crystal & space group & method & remark & result \\
\hline
tetragonal SrAgNiP2 & I-4m2, no. 119 & PBE & doubtful: it includes the strain energy of another functional's geometry & formation energy -0.50 eV per atom \\
monoclinic ordered Sn0.5Ge0.5Bi2S4 & C2/m, no. 12 & rev-vdW-DF2 & - & electron effective mass 0.22 electron masses \\
monoclinic Pb4SnTe5 & C2/m, no. 12 & PBEsol & - & formation energy -0.36 eV per atom \\
BaSrHf2O6 & Amm2 & WC & - & calculated smallest direct gap 3.818 eV \\